crystal	symmetry	system	method	computed max. energy gap near E<sub>F</sub> [eV]	computed E<sub>LUMO</sub> − E<sub>HOMO</sub> [eV]	experiment
InAlN<sub>2</sub>	#160	-	HSE06	1.949	1.949	Al0.5In0.5N (alloy, wurtzite, P63mc): optical gap = 2.56 eV (film, sputtered on sapphire, degenerate n-type 10^20-10^21 cm-3, Burstein-Moss shifted)
Sn2GeSi3N8	Imm2	neutral F interstitial, 28-atom cell	GGA-PBE	1.364	0.000	-
Ga<sub>4</sub>AlP<sub>5</sub>	#8	-	HSE06@PBE	2.329	2.329	-
InGa<sub>4</sub>P<sub>5</sub>	#44	neutral antisite In on the Ga sublattice (site 2 of 2), calculated in a cell of 30 atoms	HSE06@PBE	2.034	2.034	-